compound & case & functional & remark & average length of the stretching bonds [Å] \\
\hline
Si0.5Ge0.5(100), dimers OH-terminated on Si and H-terminated on Ge, alternating sides along the row & band of the Si-O stretch of OH bonded to Si (mixed with the bend of OH bonded to Si; motion of the slab's own bonds; the higher in wavenumber of 2 such; 2 modes per cell) at the reacting site before the step O-H* + SiMe3(NMe2) → O-SiMe3* + HNMe2, 1.2 nm² surface cell & PBEsol & one random arrangement of the alloy & 1.670 \\
hydroxylated α-cristobalite SiO2(101) (single silanols, 4.9 OH/nm²) & band of the symmetric C-H stretch of CH2 bonded to C and O (the higher in wavenumber of 2 such; one mode per cell) at the reacting site after the step O-HfCl3* + glycol → O-HfCl2(OCH2CH2OH)* + HCl (earlier: HfCl4 binds at O-H and loses Cl as HCl), 1.6 nm² surface cell & rev-vdW-DF2 & the product may have lower forms & 1.102 \\